DFT results

## Y4Ag4Se3STe4 [Pm]
r2SCAN+SOC results
remark: doubtful: it includes the strain energy of another functional's geometry
ΔE_f: -1.28 eV atom⁻¹

## Co3Ru4Cu5 [P3m1]
rVV10 results
remark: doubtful: it includes the strain energy of another functional's geometry
ΔE_f: 0.17 eV atom⁻¹

## Hf3Sn [Pm-3n]
HSE06 results
ΔE_f: -0.23 eV atom⁻¹

## Ca2MgHgAs4 [I-4m2]
HSE06 results
remark: doubtful: it includes the strain energy of another functional's geometry
ΔE_f: -0.70 eV atom⁻¹